PBEsol gives tantalum vanadium silicide (TaV₂Si₆) (#21) (at a pressure of 5 GPa) a DOS near EF (about ±0.2 eV) of 0.485 states/eV per atom.

PBEsol gives the Nb-Ni-Bi compound Nb₂NiBi (#11) a lowest optical phonon frequency at Γ (imaginary shown as negative) of 44.21 cm-1.